First-principles data

formula & space group & system & method & remark & result \\
\hline
Y-Sc-Al compound YSc2Al6 & P6/mmm & (10-10) surface, 6.7 Å film & HSE06 & - & work function 4.45 eV \\
Nb3Sb & Pm-3n & neutral Sb-on-Nb antisite, 32-atom cell & optB88-vdW & doubtful: the average over energy may be far from the value at the Fermi level itself, and can even change the other way & density of states within about 0.4 eV of the Fermi level 0.656 states/eV per atom \\
Rb2PdSSe & Cmc21 & (100) surface, 3.7 Å film & PBEsol & - & electron affinity 2.31 eV \\
HfTi2SiO8 & Cmmm & - & r2SCAN & - & onset of strong absorption (10 per μm) 3.375 eV; reflectance at 589 nm 18.05 %; refractive index at 589 nm 2.478; extinction coefficient at 589 nm 0.000; refractive index at 193 nm 2.475; extinction coefficient at 193 nm 0.978 \\
Ba3WO6 (barium tungsten oxide) & C2/m & strontium atom occupying a barium lattice site (5-fold site), 1 in 12 & r²SCAN+rVV10 & - & calculated widest gap near the Fermi level 3.072 eV; calculated gap between filled and empty levels 3.072 eV \\
Cs3KAg2SbAs & Pm & - & HSE06 & - & bulk modulus 16 GPa \\
Cu2NiGeO5 & C2/m & - & LDA & - & density of states within about 0.4 eV of the Fermi level 0.504 states/eV per atom; spin polarisation near the Fermi level -14.04 %; largest spin moment on one atom 1.471 μB \\
Ca2Zn3Ge (calcium zinc germanide) & Pmc21 & - & LDA & doubtful: it includes the strain energy of another functional's geometry & energy of formation -0.43 eV per atom \\